Simulation summary

BaS3Sr2 [#164], neutral vacancy on the Ba sublattice (V(Ba)), 24-atom cell
functional: DFT-r2SCAN
remark: doubtful: the moment doesn't fit the electron count, so bands are partly filled on this k-mesh
net spin moment of the cell: 1.672 μB
largest spin moment on one atom: 0.199 μB